Calculated properties

According to transition-state theory on RPBE//r2SCAN+rVV10, the etch step (*O)2SiF2 + ClF3(g) → (*O)SiF3 + *OClF2 (ClF3 breaking the Si-O back bond) on α-quartz SiO$_{2}$(0001) with a geminal silanol density of 9.7 nm⁻² (in-plane cell area of 1.44 nm²) (remark: r2SCAN+rVV10 missed its lab check on barriers; a lower path may exist; this method's largest rise lies between other states) has a common logarithm of the rate in s⁻¹ per empty site for crossing the barrier from the gas at 1 Torr and 25 °C of -30.6, a common logarithm of the rate in s⁻¹ per empty site for crossing the barrier from the gas at 1 Torr and 250 °C of -17.4, a common logarithm of the rate in s⁻¹ per empty site for crossing the barrier from the gas at 1 Torr and 600 °C of -10.1 and a base-10 logarithm of the first-order rate constant in s⁻¹ for reaction of the adsorbed reactant at 25 °C of -20.5.